First-principles data

1. Si on C's site near the interface of nitrided SiO2 on the polar faces of 4H-SiC, 0.4 Å into the 4H-SiC from interface 2, the C face, (000-1), of 4H-SiC against nitrided SiO2, at a site bonded to 1 O + 3 Si: r²SCAN (remark: one site in one model; one charge is only metastable; the same calculation in HSE06 missed its lab check) trap energy ET − EV for the +1/0 transition, with EV of 4H-SiC -0.04 eV